DFT results

* CaSnO3 (calcium tin oxide) (Pnma): r2SCAN (on a learned potential's structures, which DFT didn't relax again where its forces were small, with any size correction from that potential's own relaxations) Em(V_O) along the lowest-barrier path 0.77 eV
* K2TeO4 (dipotassium tellurate) (I4/mmm): r2SCAN (on a learned potential's structures, which DFT didn't relax again where its forces were small, with any size correction from that potential's own relaxations) Em(V_O) along the lowest-barrier path 0.14 eV